rhombohedral TiSc8P6 (R-3, rhombohedral), pressurized to 1.5 GPa; DFT (PBEsol); K_0 79 GPa
LiICl2 (P63/mmc), at 0.5 GPa; DFT (PBEsol); CBM effective mass 0.49 mₑ
monoclinic Mo3WTa (Cm, monoclinic), biaxially strained by -1.2% in the (001) plane; DFT (r2SCAN); density of states N(E) averaged over approximately E_F ± 0.2 eV 0.444 states/eV per atom; E(ε) − E(0) 5.818 meV/atom; average of the two in-plane principal stresses (tension taken as positive) -4.652 GPa
hexagonal FeSi (P63/mmc, hexagonal), initial structure: wurtzite; DFT (LDA); total magnetic moment per atom 0.47 μB per atom; vs expt.: FeSi (phase not stated): saturation moment per atom 0.1 μB (5 K, disordered alloy, per Fe atom, magnetisation measurements)
Cd2HgMg2S4Se (C2), C2 order with 50% unlike pairs; DFT (r2SCAN); D_calc 5.609 g/cc; average nearest-neighbor distance 2.652 Å; lattice parameter along the a axis 6.688 Å; b lattice parameter 19.23 Å; unit cell dimension c 6.686 Å; angle between the a and c axes of the conventional cell 110.2 degrees
Ru3Co4Ga (P4/mmm), on the lattice of Fe3Co4Ga; WC; total magnetic moment per atom 0.86 μB per atom
trigonal Cd4S2SeTe (P3m1, trigonal), -3% uniaxial strain parallel to [0001]; Stillinger-Weber (force field) (remark: without LO-TO splitting); top zone-centre optical mode 364 1/cm
orthorhombic Pt2Ni3Co5 (Amm2, orthorhombic); HISS; total magnetic moment per atom 1.38 μB per atom
orthorhombic SnPb3S4 (Pmm2, orthorhombic), -2.4% uniaxial strain parallel to [010]; rev-vdW-DF2; V/N 25.9 A^3/atom
Lu4FeZn3 (P4/mmm); PET-OMat-S (machine-learned potential); V/N 20.3 A^3/atom
CsCd4Bi3 (P4/mmm); DFT (r2SCAN) (remark: doubtful); V/N 34.3 A^3/atom
CrCo3 (Pmmn); DFT (r2SCAN) (remark: doubtful; without LO-TO splitting); top zone-centre optical mode 289 1/cm
trigonal Cd2NaCsSb2 (P-3m1, trigonal); PBEsol+D3(BJ); density of states N(E) averaged over approximately E_F ± 0.2 eV 0.069 states/eV per atom
orthorhombic Hf2SiGeO8 (Pmma, orthorhombic); hybrid DFT (HSE06); ΔE_f -2.86 eV atom⁻¹
cubic NiRuMo2Si2 (F-43m, cubic); optPBE-vdW; total magnetic moment per atom 0.13 μB per atom
orthorhombic BiYLa2Te2 (Imm2, orthorhombic); hybrid DFT (HSE06); ΔE_f -1.57 eV atom⁻¹